With SCAN+rVV10, we obtain for a neutral vacant hafnium site (site 4 of 5) in Hf-Zr-Al compound Hf12ZrAl3 (P4/mmm, No. 123) (pure-element reservoirs, 32-atom supercell) (remark: doubtful: it includes the strain energy of another functional's geometry) an E_f of 2.63 eV. Calculations on Nb3Cu (Pm-3n) with DFT-HSE06 yield a density of states within about 0.4 eV of the Fermi energy of 0.971 states/eV per atom.